Within HSE06 hybrid DFT, TlOCl [Pmmn] is found to have a computed minimum vertical gap between the valence and conduction bands of 2.21 eV.

CaYPb [I4/mmm] was studied in DFT (PBE), where its computed energy gap equals 0.0 eV.

K2CdI2F2 [I4/mmm] was studied in vdW-DF-cx, where its net spin moment equals 0.0 μB/atom.

The (2 0 1) surface of TiB (titanium monoboride) [Pnma] was studied in r2SCAN meta-GGA, where its E_surf equals 3.3 J/m².

ZrTaS4 [P2/m] was studied in r2SCAN+rVV10, where its interlayer slip barrier per unit area equals 2.63 meV Å⁻² and its sliding energy barrier (higher value if there are two interlayer gaps) equals 2.63 meV Å⁻².

Within r2SCAN meta-GGA, Ba2AuGa [Amm2] is found to have a formation energy from the elements of -0.6 eV atom⁻¹.

Within PET-MAD, on a structure that it relaxed and DFT didn't, the (1 1 1) surface of LaPt3B [P4mm] is found to have an E_ads(H) (MLIP relaxation and energy) of -0.61 eV, a CH3 adsorption energy from relaxation with a machine-learned potential of 0.24 eV and a hydrogen adsorption energy minus CH3 adsorption energy, relaxed and evaluated with a machine-learning interatomic potential of -0.85 eV.

Within r2SCAN meta-GGA, LaPd2GeP [P4/mmm] is found to have a formation energy from the elements of -1.0 eV atom⁻¹.

LaAlSi [P4/nmm] was studied in r2SCAN meta-GGA, where its volumetric mass density equals 4.83 g cm⁻³, its cohesive energy E_c equals 4.56 eV atom⁻¹ and its Fermi-level density of states equals 0.576 per eV per atom.

Within r2SCAN+U, rhombohedral cuprous ferrite is found to have a volumetric mass density of 5.50 g cm⁻³ and a formation energy ΔE_cp relative to the most competing phases of 9 meV atom⁻¹. In experiments on it, the density is 5.52 g/cm³ (delafossite, calculated from cell of artificial material, X-ray density).

The (0001) surface of Na2Th4P5 [P-3m1] was studied in r2SCAN+rVV10, where its E_vac − E_F equals 1.7 eV.

Within the study of a defect (r2SCAN+rVV10, against HSE06's band edges), interstitial hydrogen in MgZn2S3 [Cmc21] is found to have a defect formation energy at mid-gap under the most favorable growth conditions of 2.13 eV.

Within r2SCAN meta-GGA, KLi5Nb6O12 [P-3m1] is found to have a volumetric mass density of 5.68 g cm⁻³, a formation energy ΔE_cp relative to the most competing phases of 9 meV atom⁻¹ and a cohesive energy E_c of 5.95 eV atom⁻¹.

Within DFT (PBE), the (1 1 2) surface of Ni2Si (dinickel silicide) [I4/mmm] (nonmagnetic calculation) is found to have an E_surf of 1.6 J/m².

Si in Ge(001) at +1.5% strain under Sb at Δμ = −0.04 eV was studied in VASP (PBE), where its surface free energy equals 0.253 J/m², its critical Δμ for surface clearing equals -0.641 eV, its mean surface stress ⟨f⟩ equals 0.376 N/m, its phase-boundary distance equals 0.60 eV and its energy of segregation equals 0.0579 eV.

Within HSE06 trap levels in a Markov noise model with charge-sheet steps, threefold-coordinated F adjacent to Y in 2 nm HfO2 on 1.17 nm SiO2 is found to have a log10 of the RTN magnitude in µV of 1.91.

The (1 1 -1) surface of Zn2(BO3)(OH) [P21] was studied in r2SCAN+rVV10, where its E_surf equals 1.0 J/m².

The (01-11) surface of BaMg2Bi2 [P-3m1] was studied in r2SCAN+rVV10, where its ionization energy equals 3.8 eV.

Within r2SCAN meta-GGA, YZrV2Si2 [P4mm] is found to have a volumetric mass density of 5.31 g cm⁻³, a cohesive energy E_c of 5.42 eV atom⁻¹ and a Fermi-level density of states of 0.819 per eV per atom.

Ti5Ge3 [P63/mcm] was studied in r2SCAN meta-GGA, where its computed energy gap equals 0.0 eV. In experiments on it, the band gap is 0 eV (metallic, no gap).

CaPd3 [R-3m] was studied in r2SCAN meta-GGA, where its mean atomic volume equals 18 Å³/atom.

Within r2SCAN meta-GGA, HfZrGa3Bi [Cmcm] is found to have a net spin moment of 0.0 μB/atom.

Within r2SCAN meta-GGA, Cs4Bi5Te10 [R-3m] (remark: the magnetic order is undecided) is found to have a net spin moment of 0.0 μB/atom.

Within r2SCAN meta-GGA, the (1 1 -1) surface of β-niobium oxynitride is found to have an ionization energy of 6.5 eV.

TiP2 (titanium diphosphide) [I4/mcm] was studied in r2SCAN meta-GGA, where its formation energy from the elements equals -0.8 eV atom⁻¹.

Within r2SCAN+rVV10, La2YRh2 [R-3] is found to have a net spin moment of 0.0 μB/atom.

SnS with Na impurities at 10^18.41 cm⁻³, grown at 500 °C under conditions corresponding to 1 on a scale from anion-poor (0) to anion-rich (1) was studied in VASP (PBEsol with hybrid band edges), where its log₁₀ of the free-hole density n_h in cm⁻³ equals 19.31, its log10(compensating charge concentration [cm^-3]) equals 12.4 and its supersaturation expressed as a chemical potential difference equals -0.469 eV.

The (10-10) surface of CeSbH [P63/mmc] was studied in r2SCAN+rVV10, where its E_surf equals 0.9 J/m².

Within r2SCAN meta-GGA, La2Co2Ga [C2/c] is found to have a volumetric mass density of 7.56 g cm⁻³, a formation energy ΔE_cp relative to the most competing phases of 117 meV atom⁻¹, a cohesive energy E_c of 4.22 eV atom⁻¹ and a Fermi-level density of states of 0.69 per eV per atom.

Within r2SCAN meta-GGA, CuNb3PS4 [Pmm2] is found to have a mean atomic volume of 18 Å³/atom.

Within r2SCAN+rVV10, NaTl2YCl6 [I4/m] is found to have a volumetric mass density of 4.36 g cm⁻³, a formation energy ΔE_cp relative to the most competing phases of 19 meV atom⁻¹ and a cohesive energy E_c of 3.81 eV atom⁻¹.

+0.44% strained AlAs with Mg doping of 1.2 × 10¹⁶ cm⁻³ was studied in VASP (PBEsol) (remark: the next with an even envelope), where its energy difference between the ground state and the next level equals 17.6 meV.